Simulation summary

## non-crystalline InGaZnO4 formed by cooling at 270 kelvin per picosecond, Zn atom (bonded to 4 O at 1.89 to 2.03 Å), defect-free, quenched sample 6
r²SCAN results
remark: such values missed their lab check; a learned potential made the glass
quadrupole coupling C_Q of ⁶⁷Zn: -19.6 MHz
field-gradient asymmetry η: 0.80

## third intermediate in the aqueous cleavage of the Si-N bond of Si(NH2)2F-NHSiH3 (a cluster model of silicon nitride) by acid hydrolysis with H3O⁺, 2 further explicit waters, etchant at 1 mol/L, associative path; at this point: adduct
ωB97M-V/SMD//B3LYP-D4 results
Si-N Wiberg bond order (bond to the leaving group): 0.69
intrinsic atomic orbital charge on the central Si: 1.82 e
intrinsic atomic orbital charge on the leaving N: -1.20 e